Calculated properties

| Compound | Case | Functional | Remark | Result |
|---|---|---|---|---|
| dissociative electron attachment to gas-phase CF3COOH producing CF3CO⁻ and OH | parent molecule: trifluoroacetic acid | CCSD(T)//ωB97X-D3(BJ) | not checked against measurements | thermochemical threshold energy at 0 K 3.07 eV |
| amorphous InGaZnO4 | Ga atom (bonded to 4 O at 1.79 to 1.95 Å), defect-free quenched configuration #1 | r²SCAN with semicore states | such values missed their lab check; a learned potential made the glass | quadrupole coupling C_Q of ⁷¹Ga 24.1 MHz |
| aqueous-phase scission of the silicon–oxygen bond in Si(OH)3-OSi(OH)3 (a molecular model for SiO2) by the HF2⁻ ion | no further explicit waters, etchant at 1 mol/L, associative path | LC-ωPBE-D3(BJ)/SMD//B3LYP-D4 | this method missed its lab check; with so few waters the separated reactants lie too high, so the etchant seems too reactive | Gibbs energy barrier at 25 °C (largest rise from the reactants or any minimum reached first) 45.7 kJ/mol; log10 of the Eyring rate per bond in s⁻¹ (25 °C, 1 mol/L of etchant) 4.8 |
| monoclinic HfO2(-111) hydroxylated to 2.3 bridged and 2.3 terminal OH groups/nm² | C atom (in C5H9O2; bonded to 2 O and C) of reacted tBuCOOH (split into C5H9O2 (on Hf) and H (on O)), adsorbate coverage of 0.76 per nm² | HSE06 ΔSCF on r²SCAN+rVV10 geometries | its lab check passed, but had no case like this; other products may be lower; less sure, as electrons probably drifted into a level that the hole pulls down | core-level C 1s binding energy (from the vacuum level of the adsorbate-free surface, calibrated to one measured line) 293.85 eV |
| the reaction (CH3)2NNH2* → CH3N(CH2)NH2* + H* on Ru(0001) precovered with 1.9 (EtCp) per nm² | 1.59 nm² cell | r²SCAN+rVV10//rev-vdW-DF2 | the same calculation in rev-vdW-DF2 missed its lab check on clean surfaces' barriers; the clean surface's cell may differ in width | energy of the transition state less that on the clean surface, both relative to the gas 0.93 eV |
| surface reaction Al(CH3)Br2_ads → AlBr2_ads + CH3_ads over Mo(110) | - | RPBE//rev-vdW-DF2 | a lower path, on which other bonds change too, may exist; only an estimate, as no saddle converged; a reactant or product has no intact minimum | energy of the transition state relative to the gas-phase reactant 0.74 eV |
| amorphous indium gallium zinc oxide with an atomic ratio of In:Ga:Zn = 4:2:3 | In atom (bonded to 6 O at 2.12 to 2.23 Å), defect-free quenched configuration #5 | r²SCAN with semicore states | such values missed their lab check, which had only other elements; a learned potential made the glass | quadrupole coupling C_Q of ¹¹⁵In -119 MHz |
| a-WO3 with 4.1 OH/nm² (W native oxide model) | reaction Mo(C6H6)2 → Mo(C6H6)* + C6H6, 1.46 nm² periodic slab, gas held at 10 Pa | transition-state theory on optB88-vdW//r²SCAN+rVV10 | r2SCAN+rVV10 missed its lab check on sticking probabilities; a lower path may exist; an electron probably moves on adsorption; an upper limit; from a constrained structure, not a true saddle; may be too low, as electrons probably enter the slab's coarsely sampled conduction band; one patch of a glass that a learned potential made; the adsorbed molecule is an ion; with estimated vibrations | Arrhenius activation energy of the reaction from the adsorbed state (250 °C) 0.99 eV; log10 of the rate constant of the reaction from the adsorbed state in s⁻¹ (250 °C) 2.8 |
| gaseous Mo(OiPr)6 | - | PBE0-D3(BJ) | - | shortest Mo-O distance (centre to ligand) 1.868 Å; longest Mo-O distance (centre to ligand) 1.913 Å; intrinsic atomic orbital charge on the central Mo 1.90 e; Bader charge on the central Mo 2.94 e |
| Nb(110) with 7.3 F per nm² on its terrace | etch step *NbF2 + *F → NbF3(g) (the Nb is an adatom, and takes F from the terrace), 1.23 nm² cell | r²SCAN+rVV10 | - | zero-point correction to the activation barrier -0.02 eV |
| isolated neutral Nb–Xe atom pair | lowest state found, impact parameter b = 0, vs. Ecm | scalar-relativistic LDA | not checked against measurements | distance of closest approach (at 1 eV) 2.272 Å; distance of closest approach (at 3 eV) 2.103 Å; distance of closest approach (at 10 eV) 1.850 Å; distance of closest approach (at 30 eV) 1.576 Å; distance of closest approach (at 100 eV) 1.260 Å; distance of closest approach (at 300 eV) 0.974 Å |
| scission of surface-bound Rh(CO)2 into surface-bound Rh(CO) and CO on the Al/Rh termination of RhAl(110) | - | harmonic transition-state theory on r²SCAN+rVV10//rev-vdW-DF2 | the same calculation in rev-vdW-DF2 missed its lab check on barriers | log10 of the forward rate constant in s⁻¹ (200 °C) 6.8; log10 of the forward rate constant in s⁻¹ (300 °C) 8.0; log10 of the forward rate constant in s⁻¹ (400 °C) 8.8; log10 of the backward rate constant in s⁻¹ (300 °C, per site at unit coverages) 10.2 |
| B1 MgO | complex of lithium replacing magnesium and a vacancy on the oxygen sublattice (LiMg–VO), most favourable atomic arrangement for each defect charge | hybrid DFT (HSE06) | not checked against measurements | relaxation volume (charge -1, Fermi level at the valence band top) 2.5 Å³; relaxation volume (charge -1, Fermi level at the conduction band bottom) -7.9 Å³; slope of the formation energy with tensile biaxial strain in the (001) plane (charge -1, Fermi level at the valence band top, minimum over orientations) -37 meV/%; slope of the formation energy with tensile biaxial strain in the (001) plane (charge -1, Fermi level at the valence band top, maximum over orientations) -34 meV/%; slope of the formation energy with tensile strain under uniaxial stress along [110] (charge -1, Fermi level at the valence band top, minimum over orientations) -18 meV/%; slope of the formation energy with tensile strain under uniaxial stress along [110] (charge -1, Fermi level at the valence band top, maximum over orientations) -16 meV/% |
| an adlayer of atomic N on Si-terminated MnP-type RhSi(011) (axes b < a < c) | 1.58 nm² cell | optB88-vdW//rev-vdW-DF2 | not checked against measurements; the surface itself rearranges | mean formation energy per adsorbate (10.1 per nm², against N2(g)) 0.46 eV |
| gaseous Hf(MeCp)(NMe2)2⁻ | singlet, anion of: bis(dimethylamido)(methylcyclopentadienyl)hafnium | ωB97X-D3(BJ) | more diffuse functions might bind the anion more | zero-point energy 7.403 eV |
| AlMeCl2 adsorbed on bare monoclinic ZrO2(-111) | molecularly adsorbed at 0.75 per nm² | HSE06-D3//r²SCAN+rVV10 | not checked against measurements; counts from the monomer, though the vapour can be largely dimers | adsorption energy (negative if bound) -3.53 eV |